DFT results

IrPdZnAl (space group P4mm) by r²SCAN → volume 13.7 Å³ per atom
C14H26Cl4Hg2N2O4P2S2 (space group P-1) by r2SCAN+rVV10 → hole mass (at 3° from [101]) 3.3 m_e, hole mass (at 23° from a) 28 m_e
Cs2LiGdAt6 (space group Fm-3m) by r2SCAN+rVV10 → mean Bader basin volume (Cs) 44.1 Å³, mean Bader basin volume (Li) 4.2 Å³, mean Bader basin volume (Gd) 18.7 Å³, mean Bader basin volume (At) 57.6 Å³
Mn3O2(BO3) (space group Pbam) by r2SCAN+U shifted to the HSE06 gap → refractive index at long wavelengths 2.28, electronic permittivity 5.20, refractive index at 589 nm 3.22, birefringence at long wavelengths 0.413, birefringence at 589 nm 1.548, onset of direct absorption at 1 per μm 1.89 eV
CrTeCl (space group P3m1) by r2SCAN+rVV10 → hole mass (in the ab plane) 0.55 m_e
La2MgRh3Sn4 (space group P-4m2) by r²SCAN → colour CIELAB (L*) 73, colour CIELAB (a*) -3, colour CIELAB (b*) 7, colour CIELAB (C*) 8
Mn6AlSi (space group P4/mmm) by r²SCAN → plasma frequency 3.25 eV, rms Fermi velocity 3.03 ×10⁵ m/s, resistivity times mean free path 15.6 ×10⁻¹⁶ Ω m², lowest plasma frequency 3.13 eV, highest plasma frequency 3.30 eV, resistivity times mean free path along best axis 14.0 ×10⁻¹⁶ Ω m²
Zr3Ti3Au2 (space group Pmm2) by r²SCAN → formation energy -0.34 eV per atom